Calculated properties

SG4 predicts that a neutral Se vacancy (site 2 of 3) in Ta2Se3Te (space group P-6m2) (36-atom cell) has a density of states within about 0.4 eV of the Fermi level of 0.679 states/eV per atom.

PBEsol gives Cu-site Co in ScPd2Cu (space group #123) (sublattice concentration 1/8) (remark: doubtful) a density of states within about 0.4 eV of the Fermi level of 0.188 states/eV per atom.

r²SCAN+rVV10 gives In-site Cd (6-fold site) in InSe (indium monoselenide) (space group #59) (sublattice concentration 1/12) a density of states within about 0.4 eV of the Fermi level of 0.120 states/eV per atom.

r²SCAN+SOC predicts that Sc4BiSe3 (space group #47) has a density of states within about 0.4 eV of the Fermi level of 0.584 states/eV per atom.

HSE06 gives Al substituting for Si (site 1 of 3) in Sr4GaSi3 (space group Pmm2) (1 in 12) a density of states within about 0.4 eV of the Fermi level of 0.269 states/eV per atom.

r²SCAN gives Co5Ga6 (space group #71) a density of states within about 0.4 eV of the Fermi level of 0.470 states/eV per atom.

PBEsol gives Ru-site Co in TaRuNi4 (space group #216) (sublattice concentration 1/4) a density of states within about 0.4 eV of the Fermi level of 1.203 states/eV per atom, a spin polarisation near the Fermi level of -17.47 %, a net spin moment of the cell of 5.043 μB and a largest spin moment on one atom of 1.402 μB.

HSEsol gives CaMgPd2Ga2 (space group P-3m1) (remark: doubtful) a density of states within about 0.4 eV of the Fermi level of 0.358 states/eV per atom.

r²SCAN+rVV10 predicts that PdNi3GeSi3 (space group #146) has a density of states within about 0.4 eV of the Fermi level of 0.366 states/eV per atom.

r²SCAN predicts that TaPtSi (space group Pnma) has a density of states within about 0.4 eV of the Fermi level of 0.484 states/eV per atom.

SOGGA gives Au4CdSb3 (space group #65) a density of states within about 0.4 eV of the Fermi level of 0.469 states/eV per atom.

r²SCAN gives Cu-site Nb in infinite-layer CaCuO2 (sublattice concentration 1/8) a density of states within about 0.4 eV of the Fermi level of 0.190 states/eV per atom.

HISS gives a neutral missing Ni atom in NbCoNiAl (space group #216) (32 atoms/cell) a density of states within about 0.4 eV of the Fermi level of 0.251 states/eV per atom, a spin polarisation near the Fermi level of 33.35 %, a net spin moment of the cell of 17.85 μB and a largest spin moment on one atom of 1.842 μB.

r²SCAN+rVV10 gives Ce substituting for Ti (6-fold site) in TiO (space group P-62m) (16.7% Ce) (remark: doubtful: the average over energy may be far from the value at the Fermi level itself, and can even change the other way) a density of states within about 0.4 eV of the Fermi level of 0.556 states/eV per atom.

r²SCAN+SOC gives Mo-site Ti (15-fold site) in Mo4Ni3 (space group #65) (sublattice concentration 1/16) a density of states within about 0.4 eV of the Fermi level of 1.087 states/eV per atom.

r²SCAN+SOC predicts that Si-site Sb in HfRh4Zn2Si (space group #123) (sublattice concentration 1/4) has a density of states within about 0.4 eV of the Fermi level of 0.267 states/eV per atom.

HSE06 predicts that Ba-site Sr in Ba3Au4Al4 (space group #121) (sublattice concentration 1/9) has a density of states within about 0.4 eV of the Fermi level of 0.579 states/eV per atom.

r²SCAN+rVV10 predicts that neutral antisite Cu on the Cr sublattice in CrCu7 (space group #225) (32 atoms/cell) has a density of states within about 0.4 eV of the Fermi level of 0.323 states/eV per atom, a spin polarisation near the Fermi level of -7.43 %, a net spin moment of the cell of 12.6 μB and a largest spin moment on one atom of 3.526 μB.

HSE06 gives a neutral Ag-on-Zr antisite in ZrPd5Ag2 (space group I4/mmm) (32-atom cell) a density of states within about 0.4 eV of the Fermi level of 0.209 states/eV per atom.

HSE06 gives a neutral missing Hf atom in HfNbN2 (space group #57) (32 atoms/cell) a density of states within about 0.4 eV of the Fermi level of 0.245 states/eV per atom.

r²SCAN+SOC gives Rh-site Au in Zr4RhCu3 (space group #166) (sublattice concentration 1/4) a density of states within about 0.4 eV of the Fermi level of 0.883 states/eV per atom.

HSE06 gives Zn-site In in Pd5Zn2Si (space group #55) (sublattice concentration 1/8) a density of states within about 0.4 eV of the Fermi level of 0.233 states/eV per atom.

PBEsol predicts that YMn4Al8 (space group #139) has a density of states within about 0.4 eV of the Fermi level of 0.688 states/eV per atom.

r²SCAN predicts that Si substituting for Ga in Sr3Ir4Ga4 (space group I-42m) (1 in 12) has a density of states within about 0.4 eV of the Fermi level of 0.513 states/eV per atom.